First-principles data

[r2SCAN] Pt₂B (space group P6₃/mmc), Pb(Pt), 1/16 substitution: cell parameter a = 3.009 angstrom, c-axis length = 10.20 angstrom, average bond length at the dopant site (3 nearest neighbors) = 2.677 angstrom, change in cell volume per atom = 4.220 %
[TASK] NbPtSi (space group Pnma), Co substituting for Pt, 1 in 8: electronic density of states near the Fermi level (within about 0.4 eV) = 0.494 states/eV per atom
[PET-MAD-S 1.6 (machine-learned potential)] Mg₅Rh₆Cu (space group Immm): volume per atom = 14.3 Å³ per atom
[HSE12] Ag₄Al₅ (space group P1̄), (100) face, 4.0 Å thin film (remark: doubtful: it includes the strain energy of another functional's geometry): surface energy γ = 1.03 J/m^2
[PBEsol] HfZrTi₄N₆ (space group P3m1), F(N) (site 2 of 6), 1/24 substitution: electronic density of states near the Fermi level (within about 0.4 eV) = 0.399 states/eV per atom
[HSEsol] VNi₃, slab model of the (101̄0) surface, thickness ≈ 8 Å: electronic density of states near the Fermi level (within about 0.2 eV) = 0.371 states/eV per atom
[LDA] Pd6Cu2B (space group Fm-3m), Ni substituting for Pd, 1 in 24 (remark: doubtful): electronic density of states near the Fermi level (within about 0.4 eV) = 0.665 states/eV per atom
[AM05] indium(III) nitride (InN) (space group F4̄3m): calculated energy separation between the highest filled and lowest empty states = 0.000 eV